[r2SCAN meta-GGA] tetragonal Pt5Zn4In [P4/mmm]: Re(ε) at 633 nm = -5.1, Im(ε) at 633 nm = 13
[r2SCAN meta-GGA] tetragonal La5CO4 [I4/m]: Re(ε) at 633 nm = -1.3, Im(ε) at 633 nm = 3.5
[r2SCAN meta-GGA] YScGa2 [Amm2]: Re(ε) at 633 nm = -0.22, Im(ε) at 633 nm = 17
[r2SCAN meta-GGA] rhombohedral NaPtF6 [R-3]: Re(ε) at 633 nm = 4.3, Im(ε) at 633 nm = 0.27
[r2SCAN meta-GGA] orthorhombic Pd3Pt3Cu2 [Pmmm]: Re(ε) at 633 nm = -18, Im(ε) at 633 nm = 20
[r2SCAN meta-GGA] Pd8AuGe2 [Immm]: Re(ε) at 633 nm = -10, Im(ε) at 633 nm = 19
[r2SCAN meta-GGA] tetragonal V2Co9Ga [P4/mmm]: Re(ε) at 633 nm = -11, Im(ε) at 633 nm = 41
[r2SCAN meta-GGA] rhombohedral Ba2Ag15Ga2 [R-3m]: Re(ε) at 633 nm = -14, Im(ε) at 633 nm = 11
[r2SCAN meta-GGA] orthorhombic Zr2Mn2In [Cmmm]: Re(ε) at 633 nm = -0.75, Im(ε) at 633 nm = 23
[r2SCAN meta-GGA] orthorhombic ZrNiRuZn [Pmmm]: Re(ε) at 633 nm = 9.0, Im(ε) at 633 nm = 37
[r2SCAN meta-GGA] orthorhombic Sc3Cu4Ge2Si2 [Immm]: Re(ε) at 633 nm = 10, Im(ε) at 633 nm = 21
[r2SCAN meta-GGA] cubic LaNi4P12 [Im-3]: Re(ε) at 633 nm = 1.8, Im(ε) at 633 nm = 21
[r2SCAN meta-GGA] cubic ScZrRhPd [F-43m]: Re(ε) at 633 nm = -4.2, Im(ε) at 633 nm = 7.9
[r2SCAN meta-GGA] tetragonal La2Y2Si2O [I4/mmm]: Re(ε) at 633 nm = 3.5, Im(ε) at 633 nm = 15
[r2SCAN meta-GGA] cubic CaPdAuSn [F-43m]: Re(ε) at 633 nm = -18, Im(ε) at 633 nm = 12
[r²SCAN+rVV10] monoclinic La4SiAs2Se [P2/m]: Re(ε) at 633 nm = 5.5, Im(ε) at 633 nm = 7.9